Computed values

Q: What does r2SCAN give for tetragonal CsBa₅Ta₄Nb₂O₁₈ (P4/mmm)?
A: The formation energy is -3.1 eV per atom.